Simulation summary

* ordered Mg0.5Cd0.5Se (P-4m2): PBEsol volume 27 Å³/atom